With BEEF-vdW on rev-vdW-DF2 geometries, we obtain for an ordered monolayer of the amine C6H7N (R-NH2 → RNH2*, R = phenyl) on bare Co(0001) (3.81 molecules per nm², 2 per cell) (remark: not checked against measurements; uncertain by about 0.2 μB) a ΔM_spin of the FM slab upon adsorption of -0.2 μB per molecule.